Simulation summary

* Si(100)-(2×1) with the dangling bond of each dimer atom saturated by H, band of the Si-H stretch of SiH bonded to three Si (2 modes per cell) at the reacting site before the step Si-H* + HfBr4 → Si-HfBr3* + HBr, lateral cell size 1.2 nm²: rev-vdW-DF2 mean length of the stretching bonds 1.505 Å
* (101) surface of α-cristobalite SiO2 with 4.9 Q³ silanols/nm², band of the symmetric Mo-Cl stretch of Cl bonded to Mo (one mode per cell) at the reacting site before the step O-MoCl4* + H2O + H2O → O-MoCl3(OH)* + HCl + H2O (earlier: MoCl5 binds at O-H and loses Cl as HCl), lateral cell size 1.6 nm²: rev-vdW-DF2 mean length of the stretching bonds 2.260 Å